Computed values

* Te₃SO₁₂ (P-1, no. 2), scheme: MBD, parts: layers: HSE06+TS (on r2SCAN+D4's structures) interlayer binding energy at the HSE06+TS level 12.6 meV/Å²
* Cu3Si4O10(OH)2 (P-1), scheme: MBD-FI, parts: layers: HSE06+TS (on r2SCAN+U+rVV10's structures) interlayer binding energy at the HSE06+TS level 19.8 meV/Å²
* Fe9Si13O29(OH)9N (P1), scheme: MBD-FI, parts: layers: HSE06+TS (on r2SCAN+U+rVV10's structures) interlayer binding energy at the HSE06+TS level 10.3 meV/Å²
* BiMnSbSeS₃ (Cmc2₁, no. 36), scheme: MBD-FI, parts: layers: HSE06+TS (on r2SCAN+rVV10's structures) interlayer binding energy at the HSE06+TS level 28.1 meV/Å²
* 1T-silicon ditelluride, scheme: MBD-FI, parts: layers: HSE06+TS (on r2SCAN+rVV10's structures) interlayer binding energy at the HSE06+TS level 18.7 meV/Å²
* Li₂ZnTi₂₁Se₄₂I (R3, no. 146), scheme: MBD-FI, parts: layers: HSE06+TS (on r2SCAN+rVV10's structures) (remark: unreliable with an alkali metal) interlayer binding energy at the HSE06+TS level 8.4 meV/Å²
* AlWO3(OH)3 (P63), scheme: MBD-FI, parts: layers: HSE06+TS (on r2SCAN+rVV10's structures) interlayer binding energy at the HSE06+TS level 71.2 meV/Å²
* theophrastite (nickel hydroxide), scheme: MBD-FI, parts: layers: HSE06+TS (on r2SCAN+U+rVV10's structures) interlayer binding energy at the HSE06+TS level 50.5 meV/Å²
* Si₄B₂O₁₁ (C2/m, no. 12), scheme: MBD-FI, parts: layers: HSE06+TS (on r2SCAN+rVV10's structures) interlayer binding energy at the HSE06+TS level 7.7 meV/Å²
* LiBiO2(OH)2 (C2/m), scheme: MBD-FI, parts: layers: HSE06+TS (on r2SCAN+D4's structures) (remark: unreliable with an alkali metal) interlayer binding energy at the HSE06+TS level 67.1 meV/Å²